formula & space group & case & method & result \\
\hline
NbGaSi & Cmcm & - & r2SCAN & volume 15.4 Å3/atom \\
orthorhombic MgGd$_2$BaO$_5$ & Immm & neutral missing Gd atom & r2SCAN & change in total supercell magnetisation on introducing a vacancy 6 μB \\